DFT results

Task: estimate the r²SCAN result for YAu6Ga (C2/m).
Answer: zz component of the Y electric-field-gradient tensor in its principal axis system 2.57 ×10²¹ V/m², (V_xx − V_yy)/V_zz at the Y site 0.18, zz component of the Ga electric-field-gradient tensor in its principal axis system -7.79 ×10²¹ V/m², (V_xx − V_yy)/V_zz at the Ga site 0.59, magnitude of e²qQ/h at the Ga site 32.2 MHz and max. NQR freq. (Ga) 17.0 MHz

Task: estimate the r²SCAN+rVV10 result for C10H8Br2N2Zn (C2/c).
Answer: zz component of the N electric-field-gradient tensor in its principal axis system -6.16 ×10²¹ V/m², (V_xx − V_yy)/V_zz at the N site 0.01, magnitude of e²qQ/h at the N site 3.05 MHz, max. NQR freq. (N) 2.30 MHz, zz component of the Zn electric-field-gradient tensor in its principal axis system 6.00 ×10²¹ V/m² and (V_xx − V_yy)/V_zz at the Zn site 0.46

Task: estimate the r²SCAN result for orthorhombic SnPt₆Ni₅ (#71).
Answer: zz component of the Sn electric-field-gradient tensor in its principal axis system 3.93 ×10²¹ V/m² and (V_xx − V_yy)/V_zz at the Sn site 0.80

Task: estimate the r²SCAN+rVV10 result for C13H9ClN2O4 (P-1).
Answer: zz component of the Cl electric-field-gradient tensor in its principal axis system 35.2 ×10²¹ V/m², (V_xx − V_yy)/V_zz at the Cl site 0.09, magnitude of e²qQ/h at the Cl site 69.5 MHz and max. NQR freq. (Cl) 34.8 MHz

Q: What does r²SCAN give for orthorhombic AuAgP₄ (#65)?
A: The zz component of the Ag electric-field-gradient tensor in its principal axis system is 18.3 ×10²¹ V/m², the (V_xx − V_yy)/V_zz at the Ag site is 0.14, the zz component of the P electric-field-gradient tensor in its principal axis system is -5.26 ×10²¹ V/m² and the (V_xx − V_yy)/V_zz at the P site is 0.34.

Task: estimate the r²SCAN result for orthorhombic Hf₃Sc (#25).
Answer: zz component of the Sc electric-field-gradient tensor in its principal axis system 1.89 ×10²¹ V/m², (V_xx − V_yy)/V_zz at the Sc site 0.89, magnitude of e²qQ/h at the Sc site 10.1 MHz and max. NQR freq. (Sc) 1.98 MHz

Task: estimate the r²SCAN result for tetragonal ZrMg₄Y₅ (#123).
Answer: zz component of the Zr electric-field-gradient tensor in its principal axis system 1.90 ×10²¹ V/m², (V_xx − V_yy)/V_zz at the Zr site 0.00, magnitude of e²qQ/h at the Zr site 8.10 MHz and max. NQR freq. (Zr) 2.43 MHz

Task: estimate the r²SCAN result for hexagonal NiYSi (#187).
Answer: zz component of the Si electric-field-gradient tensor in its principal axis system 1.72 ×10²¹ V/m² and (V_xx − V_yy)/V_zz at the Si site 0.00

Q: What does r²SCAN+rVV10 give for AgTa2F12 (P-1)?
A: The zz component of the Ag electric-field-gradient tensor in its principal axis system is -23.6 ×10²¹ V/m², the (V_xx − V_yy)/V_zz at the Ag site is 0.09, the zz component of the Ta electric-field-gradient tensor in its principal axis system is -14.2 ×10²¹ V/m², the (V_xx − V_yy)/V_zz at the Ta site is 0.38, the magnitude of e²qQ/h at the Ta site is 1087 MHz and the max. NQR freq. (Ta) is 230 MHz.

Task: estimate the r²SCAN result for LuCu6O8 (Fm-3m).
Answer: zz component of the Lu electric-field-gradient tensor in its principal axis system -1.62 ×10²¹ V/m², (V_xx − V_yy)/V_zz at the Lu site 0.00, magnitude of e²qQ/h at the Lu site 137 MHz, max. NQR freq. (Lu) 29.4 MHz, zz component of the Cu electric-field-gradient tensor in its principal axis system -0.81 ×10²¹ V/m² and (V_xx − V_yy)/V_zz at the Cu site 0.34

Q: What does r²SCAN+rVV10 give for tetragonal C₄H₁₆Cl₂N₈NiS₄ (#79)?
A: The zz component of the S electric-field-gradient tensor in its principal axis system is 21.0 ×10²¹ V/m², the (V_xx − V_yy)/V_zz at the S site is 0.17, the magnitude of e²qQ/h at the S site is 35.2 MHz and the max. NQR freq. (S) is 17.7 MHz.

Q: What does r²SCAN give for rhombohedral Al₉Sr₂Ba (#166)?
A: The zz component of the Ba electric-field-gradient tensor in its principal axis system is 5.36 ×10²¹ V/m², the (V_xx − V_yy)/V_zz at the Ba site is 0.00, the magnitude of e²qQ/h at the Ba site is 30.6 MHz, the max. NQR freq. (Ba) is 15.3 MHz, the zz component of the Sr electric-field-gradient tensor in its principal axis system is 0.57 ×10²¹ V/m² and the (V_xx − V_yy)/V_zz at the Sr site is 0.00.